Formula & Space group & Case & Functional & Result \\
\hline
B2 RuAl & Pm-3m & -3% biaxial strain in the (001) plane, other dimensions held & r2SCAN meta-GGA & in-plane ρλ product 5.284 10⁻¹⁶ Ω m²; c-axis resistivity–mean free path product 5.436 10⁻¹⁶ Ω m²; strain-induced change in total energy 41.05 meV/atom; average in-plane stress (tensile positive) -17.79 GPa \\
blue gold (AuIn2) & - & -3% biaxial (001) strain at constant perpendicular cell length & DFT (PBEsol) & in-plane ρλ product 11.20 10⁻¹⁶ Ω m²; c-axis resistivity–mean free path product 10.05 10⁻¹⁶ Ω m²; average in-plane stress (tensile positive) -5.553 GPa \\
Hf2ZrCN2 & P3m1, No. 156 & - & r2SCAN meta-GGA & in-plane ρλ product 9.331 10⁻¹⁶ Ω m²; c-axis resistivity–mean free path product 12.00 10⁻¹⁶ Ω m²; Poisson's ratio (Voigt–Reuss–Hill average) 0.215; aggregate compressional wave velocity V_P 6.664 km s⁻¹; polycrystalline shear wave velocity 4.016 km s⁻¹; Debye temperature from elastic constants 575.8 K \\
HfRh3 & Pm-3m & -1.2% biaxial strain in the (001) plane & DFT (PBEsol) & in-plane ρλ product 7.093 10⁻¹⁶ Ω m²; c-axis resistivity–mean free path product 7.555 10⁻¹⁶ Ω m²; strain-induced change in total energy 4.915 meV/atom; average in-plane stress (tensile positive) -4.566 GPa \\
CsCl-type YZn & - & biaxially strained by -1% in the (001) plane & r2SCAN meta-GGA & in-plane ρλ product 11.53 10⁻¹⁶ Ω m²; c-axis resistivity–mean free path product 10.88 10⁻¹⁶ Ω m²; strain-induced change in total energy 1.491 meV/atom; average in-plane stress (tensile positive) -1.033 GPa \\
Cu & Fm-3m & +2% uniaxial strain along [111] & LDA (VWN) & in-plane ρλ product 6.549 10⁻¹⁶ Ω m²; c-axis resistivity–mean free path product 6.609 10⁻¹⁶ Ω m² \\
AuCu3-type YIn3 & - & +1.5% biaxial (001) strain at constant perpendicular cell length & DFT (PBEsol) & in-plane ρλ product 11.93 10⁻¹⁶ Ω m²; c-axis resistivity–mean free path product 10.19 10⁻¹⁶ Ω m²; strain-induced change in total energy 4.987 meV/atom; average in-plane stress (tensile positive) 2.142 GPa \\
rock-salt ScS & Fm-3m & +2.4% uniaxial strain along [001], other dimensions held & DFT (PBEsol) & in-plane ρλ product 8.394 10⁻¹⁶ Ω m²; c-axis resistivity–mean free path product 8.831 10⁻¹⁶ Ω m²; strain-induced change in total energy 7.243 meV/atom; uniaxial normal stress (compression negative) 5.470 GPa \\
TaP2 & P6/mmm, No. 191 & - & r2SCAN meta-GGA & in-plane ρλ product 6.227 10⁻¹⁶ Ω m²; c-axis resistivity–mean free path product 4.534 10⁻¹⁶ Ω m² \\
gamma-MoC & - & P = 15 GPa & DFT (PBEsol) & in-plane ρλ product 14.77 10⁻¹⁶ Ω m²; c-axis resistivity–mean free path product 17.86 10⁻¹⁶ Ω m² \\
β-Sn & I41/amd & - & r2SCAN meta-GGA & in-plane ρλ product 8.207 10⁻¹⁶ Ω m²; c-axis resistivity–mean free path product 9.591 10⁻¹⁶ Ω m² \\
fcc Au & - & biaxially strained by +2% in the (001) plane & DFT (PBEsol) & in-plane ρλ product 8.321 10⁻¹⁶ Ω m²; c-axis resistivity–mean free path product 8.496 10⁻¹⁶ Ω m²; average in-plane stress (tensile positive) 0.932 GPa \\
NaCl-type LaS & - & -2.4% biaxial (001) strain at constant perpendicular cell length & r2SCAN meta-GGA & in-plane ρλ product 10.76 10⁻¹⁶ Ω m²; c-axis resistivity–mean free path product 11.74 10⁻¹⁶ Ω m²; strain-induced change in total energy 22.93 meV/atom; average in-plane stress (tensile positive) -6.427 GPa \\
γ-VH2 & Fm-3m, No. 225 & -1.5% biaxial (001) strain at constant perpendicular cell length & DFT (PBE) & in-plane ρλ product 7.234 10⁻¹⁶ Ω m²; c-axis resistivity–mean free path product 6.774 10⁻¹⁶ Ω m²; strain-induced change in total energy 4.028 meV/atom; average in-plane stress (tensile positive) -6.627 GPa \\
bcc W & - & biaxially strained by -2% in the (111) plane & DFT-LDA & in-plane ρλ product 7.093 10⁻¹⁶ Ω m²; c-axis resistivity–mean free path product 7.031 10⁻¹⁶ Ω m²; strain-induced change in total energy 21.59 meV/atom; average in-plane stress (tensile positive) -11.50 GPa \\
RuAl2 & P4/mmm, No. 123 & - & DFT (PBEsol) & in-plane ρλ product 9.261 10⁻¹⁶ Ω m²; c-axis resistivity–mean free path product 12.84 10⁻¹⁶ Ω m² \\
ZrHfC2 & P-6m2 & - & r2SCAN meta-GGA & in-plane ρλ product 28.60 10⁻¹⁶ Ω m²; c-axis resistivity–mean free path product 16.57 10⁻¹⁶ Ω m² \\
fcc Pd & - & biaxially strained by +1.5% in the (001) plane & DFT-LDA & in-plane ρλ product 4.003 10⁻¹⁶ Ω m²; c-axis resistivity–mean free path product 4.130 10⁻¹⁶ Ω m² \\
D022-TiGa3 & - & +1% biaxial (001) strain at constant perpendicular cell length & DFT (PBEsol) & in-plane ρλ product 13.98 10⁻¹⁶ Ω m²; c-axis resistivity–mean free path product 15.38 10⁻¹⁶ Ω m²; strain-induced change in total energy 2.842 meV/atom; average in-plane stress (tensile positive) 2.820 GPa \\
B11 TiCu & - & biaxially strained by +2% in the (001) plane & DFT (PBEsol) & in-plane ρλ product 9.928 10⁻¹⁶ Ω m²; c-axis resistivity–mean free path product 15.76 10⁻¹⁶ Ω m²; strain-induced change in total energy 6.033 meV/atom; average in-plane stress (tensile positive) 3.672 GPa \\
α-Ti & P63/mmc & - & DFT (PBEsol) & in-plane ρλ product 12.35 10⁻¹⁶ Ω m²; c-axis resistivity–mean free path product 9.785 10⁻¹⁶ Ω m² \\
AlB2-type NbB2 & P6/mmm & - & DFT (PBE) & in-plane ρλ product 6.204 10⁻¹⁶ Ω m²; c-axis resistivity–mean free path product 6.047 10⁻¹⁶ Ω m² \\
tetragonal YC2 & I4/mmm & -3% uniaxial strain along [001] & r2SCAN meta-GGA & in-plane ρλ product 12.65 10⁻¹⁶ Ω m²; c-axis resistivity–mean free path product 7.585 10⁻¹⁶ Ω m²; strain-induced change in total energy 21.04 meV/atom; uniaxial normal stress (compression negative) -17.25 GPa \\
PtCu2 & P-3m1, No. 164 & - & r2SCAN meta-GGA & in-plane ρλ product 7.187 10⁻¹⁶ Ω m²; c-axis resistivity–mean free path product 11.09 10⁻¹⁶ Ω m² \\